First-principles data

SnSi6C3 (Cm), +1.8% shear strain between [100] and [010] by DFT (r2SCAN) => mean nearest-neighbour distance 1.936 Å, shortest C–neighbor distance in the first coordination shell 1.689 Å, longest C–neighbour distance in the first coordination sphere 1.933 Å
GeBi2I2 (R-3m, #166), +2.4% biaxial strain parallel to (0001), zero out-of-plane strain by PBE+D3(BJ) => mean nearest-neighbour distance 3.089 Å, shortest I–neighbor distance in the first coordination shell 3.283 Å, longest I–neighbour distance in the first coordination sphere 3.283 Å
Ba2SrIrO6 (Fm-3m), -3% uniaxial strain along [001], other dimensions held by DFT (PBEsol) (remark: not the ground state) => mean nearest-neighbour distance 2.155 Å, shortest Sr–neighbor distance in the first coordination shell 2.247 Å, longest Sr–neighbour distance in the first coordination sphere 2.332 Å
ordered WS1.5Se0.5, free-standing 2D crystal by DFT (PBEsol) => mean nearest-neighbour distance 2.418 Å, geometric thickness (center to center of the outermost atoms) 3.290 Å, a-axis length 3.177 Å, unit cell dimension b 5.496 Å, mean bond length between the W site and its 6 nearest neighbours 2.431 Å
NbMo3N4 (P-6m2, #187), +2% biaxial strain parallel to (10-10), zero out-of-plane strain by DFT (r2SCAN) => mean nearest-neighbour distance 2.187 Å, shortest N–neighbor distance in the first coordination shell 2.150 Å, longest N–neighbour distance in the first coordination sphere 2.289 Å
IrAgCd4Al2 (R3m, #160), in the IrAgCd4In2 lattice by DFT (PBEsol) => mean nearest-neighbour distance 2.778 Å, mean bond length between the Al site and its 14 nearest neighbours 3.121 Å
Zr2CN (R-3m, #166), in the Ti2CN lattice by DFT-LDA => mean nearest-neighbour distance 2.109 Å, mean bond length between the Zr site and its 6 nearest neighbours 2.110 Å
WMoS2Te2 (P-6m2), +3.6% shear strain between [11-20] and [1-100] by rev-vdW-DF2 => mean nearest-neighbour distance 2.570 Å, shortest S–neighbor distance in the first coordination shell 2.435 Å, longest S–neighbour distance in the first coordination sphere 2.469 Å
Ti4C3N (R-3m, #166), in the Zr4C3N lattice by DFT (PBEsol) => mean nearest-neighbour distance 2.289 Å, mean bond length between the Ti site and its 6 nearest neighbours 2.323 Å
Ti2NO (R-3m, #166), in the Zr2NO lattice by DFT (PBEsol) => mean nearest-neighbour distance 2.223 Å, mean bond length between the Ti site and its 6 nearest neighbours 2.286 Å
Ta2NbBiO10 (Pm, #6), in the Ta2NbVO10 lattice by DFT (PBE) => mean nearest-neighbour distance 1.889 Å, mean bond length between the Bi site and its 5 nearest neighbours 2.018 Å
ordered In0.5Al0.25Ga0.25As0.25Sb0.75 (Amm2, #38), +5.4% shear, axes [001] and [010] by DFT (PBEsol) => mean nearest-neighbour distance 2.629 Å, shortest In–neighbor distance in the first coordination shell 2.639 Å, longest In–neighbour distance in the first coordination sphere 2.808 Å
Sc2TiSiO7 (Cm, #8), uniaxially strained by +1% along [100], zero transverse strain by DFT (PBEsol) => mean nearest-neighbour distance 1.782 Å, shortest Si–neighbor distance in the first coordination shell 1.635 Å, longest Si–neighbour distance in the first coordination sphere 1.670 Å
Ga3P2As (Imm2), on the lattice of In3P2As by DFT (PBEsol) => mean nearest-neighbour distance 2.549 Å, mean bond length between the Ga site and its 4 nearest neighbours 2.575 Å
Cd3STe2 (I-4m2, #119), +2% biaxial strain parallel to (100), zero out-of-plane strain by DFT (PBE) => mean nearest-neighbour distance 2.760 Å, shortest S–neighbor distance in the first coordination shell 2.653 Å, longest S–neighbour distance in the first coordination sphere 2.672 Å
ZrSe2, sheet, on the lattice of SnSe2 by DFT (PBE) => mean nearest-neighbour distance 2.720 Å, geometric thickness (center to center of the outermost atoms) 3.104 Å, mean bond length between the Zr site and its 6 nearest neighbours 2.720 Å
CdZnSe2 (R3m), on the lattice of MgZnSe2 by DFT (PBEsol) => mean nearest-neighbour distance 2.459 Å, mean bond length between the Cd site and its 4 nearest neighbours 2.573 Å
TaVMoO8 (Cm, #8), uniaxially strained by +2% along [001], zero transverse strain by DFT (r2SCAN) => mean nearest-neighbour distance 1.777 Å, shortest V–neighbor distance in the first coordination shell 1.585 Å, longest V–neighbour distance in the first coordination sphere 1.721 Å
Ag2CuSn (Pm), +3.6% uniaxial strain along [010], other dimensions held by DFT (PBE) => mean nearest-neighbour distance 2.863 Å, shortest Ag–neighbor distance in the first coordination shell 2.829 Å, longest Ag–neighbour distance in the first coordination sphere 3.154 Å
Mn3Ir (P63/mmc), -2.25% uniaxial strain along [1-100], other dimensions held by DFT (PBE) => mean nearest-neighbour distance 2.437 Å, shortest Mn–neighbor distance in the first coordination shell 2.402 Å, longest Mn–neighbour distance in the first coordination sphere 2.746 Å
Ta3SnS6 (P6_3/mcm, #193), -3% biaxial strain parallel to (0001), zero out-of-plane strain by DFT (PBE) => mean nearest-neighbour distance 2.495 Å, shortest Ta–neighbor distance in the first coordination shell 2.457 Å, longest Ta–neighbour distance in the first coordination sphere 2.479 Å
In3Sb (Pmm2, #25), -3.6% biaxial strain parallel to (100), zero out-of-plane strain by DFT-LDA => mean nearest-neighbour distance 3.102 Å, shortest In–neighbor distance in the first coordination shell 3.098 Å, longest In–neighbour distance in the first coordination sphere 3.367 Å
LiMn2S4 (I4_1/amd, #141), in the LiMn2Se4 lattice by DFT (PBE) => mean nearest-neighbour distance 2.500 Å, mean bond length between the S site and its 4 nearest neighbours 2.510 Å
CaCdZn2O4 (Amm2, #38), +3% biaxial strain parallel to (010), zero out-of-plane strain by DFT (PBEsol) => mean nearest-neighbour distance 2.064 Å, shortest Zn–neighbor distance in the first coordination shell 2.002 Å, longest Zn–neighbour distance in the first coordination sphere 2.050 Å